Calculated properties

bare Mo(110), surface Mo atom (bonded to H and 10 Mo, and to C of the adsorbate; level with the adsorbate-free surface's top heavy atom) beside intact adsorbed MeCHO, coverage 0.89 per nm² by RPBE ΔSCF on r2SCAN+rVV10 geometries -> Mo 3d5/2 core-electron binding energy (CEBE) from E$_F$ on a scale anchored to one measured line 227.72 eV, XPS chemical shift of Mo 3d5/2 from the substrate component -0.18 eV